{"compound": "initially bare Si(100), with buckled dimers (p(2×2)), after adsorbing 5.1 HCl per nm²", "system": "1.18 nm² cell", "method": "RPBE//r2SCAN+rVV10", "remark": "a rebuilt layer, which a real surface needn't reach; r2SCAN+rVV10 missed its lab check on level shifts", "vacuum potential energy step change from the unmodified surface, relative to the deep-slab potential [eV]": 0.49}
{"compound": "OH-terminated amorphous HfO2 (6.7 nm⁻² initially) after OH-to-Br exchange of 6.7 nm⁻²", "system": "simulation cell with a 1.20 nm² cross-section parallel to the surface", "method": "rev-vdW-DF2//r2SCAN+rVV10", "remark": "a rebuilt layer, which a real surface needn't reach; one patch of a glass that a learned potential made", "vacuum potential energy step change from the unmodified surface, relative to the deep-slab potential [eV]": 1.97}